DFT results

We ran r2SCAN meta-GGA on Zr2Mn2Sn (Cmmm) and found that its calculated energy gap is 0.0 eV. We ran r2SCAN meta-GGA on intermetallic Sc2HfRu2 (Cmmm) and found that its density of states at the Fermi level with spin-orbit coupling is 0.40 per eV per atom and its cohesive energy with SOC is 5.83 eV per atom.